Calculated properties

1. Ir$_5$Rh$_3$ [P4/mmm], Ag on the Rh site (Ag$_{Rh}$) (site 2 of 2), x_Ag = 16.7%: HSE density of states within about 0.4 eV of the Fermi level 0.776 states/eV per atom
2. 2H-TaS$_2$, P on the S site (P$_{S}$), 1 out of 16: rVV10 (remark: doubtful: the cells may differ in a second way, such as a distortion that only some of them made, so their differences needn't come from the stated change) density of states within about 0.4 eV of the Fermi level 0.652 states/eV per atom
3. Ti8Al2C3N3 [P-3m1]: mBEEF density of states within about 0.4 eV of the Fermi level 0.311 states/eV per atom
4. BaGa$_2$Ge$_2$ [Cmcm], neutral Ge interstitial (Ge$_{i}$), supercell of 30 atoms: HSE density of states within about 0.4 eV of the Fermi level 0.168 states/eV per atom
5. CoCu [R$\bar{3}$m], Au on the Cu site (Au$_{Cu}$) (next to 3 Co and 9 Cu), x_Au = 25%: GGA-PBEsol density of states within about 0.4 eV of the Fermi level 0.738 states/eV per atom, spin polarisation near the Fermi level -55.48 %, net spin moment of the cell 6.556 μB, largest spin moment on one atom 1.732 μB
6. Sr3TaGa2O9 [P-3m1]: HSE density of states within about 0.4 eV of the Fermi level 0.348 states/eV per atom
7. Hf$_6$FeAs$_2$ [P$\bar{6}$2m]: GGA-PBEsol density of states within about 0.4 eV of the Fermi level 0.785 states/eV per atom, shear modulus (Hill average) 82.45 GPa, Young's modulus (Hill average) 208.4 GPa, elastic constant C11 247.8 GPa, elastic constant C12 107.0 GPa, elastic constant C44 101.8 GPa
8. A15 V3Si [Pm-3n], Cr substituting for V, 16.7% Cr: mBEEF density of states within about 0.4 eV of the Fermi level 1.086 states/eV per atom